Calculated properties

With one-shot HSE06 on r2SCAN+rVV10 orbitals and geometries, we obtain for a slab model of the orthorhombic Pca21 HfO2 (011) surface (free-standing, 8 cation layers) (polarized along c, with NH2⁻ and H⁺ bound to the positive and negative surfaces respectively, each at a coverage of 1 per 37 Å²) (remark: not checked against measurements; sensitive to the arrangement of H; the k-mesh can miss a band edge) a bulk-referenced electron affinity (positive polarization face) of 1.64 eV and a bulk-based EA of the negatively polarized surface of 0.68 eV.
With HSE06 on r2SCAN+rVV10 geometries, we obtain for an unsupported 6-cation-layer ZrO2 (112) slab cleaved from the tetragonal P42/nmc phase (hkl relative to a 3.6 Å × 3.6 Å × 5.2 Å cell, unpassivated, symmetry enforced) (remark: not checked against measurements; keeps its phase only while its symmetry is held; the k-mesh can miss a band edge) an electron affinity (EA) based on the bulk conduction band edge, averaged over the top and bottom surfaces of 1.24 eV.
With one-shot HSE06 on r2SCAN+rVV10 orbitals and geometries, we obtain for an unsupported 5-cation-layer Hf0.5Zr0.5O2 (101) slab cleaved from the tetragonal P42/nmc phase (indexed with a = 3.6 Å, b = 3.6 Å, c = 5.2 Å, alternating Hf/Zr planes, -3% in-plane biaxial strain, unpassivated) (remark: not checked against measurements; the k-mesh can miss a band edge) a bulk-referenced electron affinity (positive polarization face) of 1.94 eV and a bulk-based EA of the negatively polarized surface of 2.49 eV.
With r2SCAN+rVV10, we obtain for a free-standing (100) film of 8 cation layers cut from anatase (I41/amd) TiO2 (2×1 cell, with 7 HF taken up on each face per 72 Å² cell) (remark: not checked against measurements; some molecules are loosely bound and turn easily; sensitive to the arrangement of H; the k-mesh can miss a band edge) an electron affinity (EA) based on the bulk conduction band edge, averaged over the top and bottom surfaces of 5.92 eV.